DFT results

[r²SCAN with HSE06 band edges] LiVO2(TeO3) (space group #19), Mg-on-Li substitution (Mg_Li): zero phonon line (hole capture at charge 0) = 2.75 eV, relaxation energy (hole capture at charge 0) = 1.05 eV, mean phonon energy (hole capture at charge 0) = 59 meV, lower bound on the Huang Rhys factor (hole capture at charge 0) = 17.7, classical barrier to nonradiative capture (hole capture at charge 0) = 0.69 eV, emission peak if radiative (hole capture at charge 0) = 1.70 eV
[r²SCAN with HSE06 band edges] zinc arsenate (Zn3(AsO4)2) (space group #14), Zn-on-As antisite (Zn_As): transition level above valence band (0/-1) = 2.19 eV, transition level below conduction band (0/-1) = 2.19 eV, transition level above valence band (-2/-3) = 3.27 eV, transition level below conduction band (-2/-3) = 1.11 eV
[r²SCAN with HSE06 band edges] lithium tantalum oxide (LiTaO2) (space group #194), interstitial H atom (H_i) (remark: further charges may be stable): transition level above valence band (+1/-1) = 1.75 eV, transition level below conduction band (+1/-1) = 0.94 eV
[DFT-r2SCAN] Pr3Mn4Sn4 (space group Immm), (100) surface, ending in Pr3Mn4Sn4 over Pr3Mn4Sn4: outer atoms move out from slab middle (Mn) = -0.07 Å, outer atoms move out from slab middle (Sn) = 0.10 Å
[r²SCAN+U] BaMo0.5Zr0.5O3 (space group #123), random substitutional alloy: mixing energy = -7.4 meV/atom, interaction parameter = -0.148 eV per shared site, net spin moment = 0.00 μB/atom, density = 6.50 g/cm³, volume above Vegard's law = 0.3 %
[DFT-HSE06] hexagonal gallium nitride, As-on-N substitution next to an interstitial F atom (As_N–F_i) (remark: As_N–F_i can rearrange into a lower defect; the host may rearrange around As_N–F_i(+3); shallow levels aren't counted): highest stable charge = 3 e
[DFT-r2SCAN] cobalt silicide (Co4Si) (space group #87), (101) face, outermost layer a half layer of Si, subsurface Co: surface energy = 2.37 J/m2
[r²SCAN+rVV10] sulvanite-type copper tantalum telluride(111) slab, outermost layer Ta, subsurface Te and, on the other side, outermost layer 3 Cu, subsurface 3 Te: mean surface energy = 0.76 J/m², mean tensile surface stress averaged over directions = 0.1 N/m
[DFT-r2SCAN] Ni7PtSi8 (space group P-1), (-111) surface, ending in 2 Si over 2 Ni and Ni2Si2: work function = 4.68 eV
[DFT-r2SCAN] MoSi2-type Ti2Zn(103) slab (space group #139), outermost layer Ti2Zn, subsurface Ti2Zn: tensile surface stress averaged over directions = 1.7 N/m
[DFT-r2SCAN] calcium nickel arsenide (CaNiAs) (space group #187), (0001) face, outermost layer NiAs, subsurface Ca: work function = 5.28 eV
[DFT-r2SCAN] strontium zirconium phosphide (SrZrP2) (space group #166), (0001) face, outermost layer a half layer of Sr, subsurface P: work function = 1.72 eV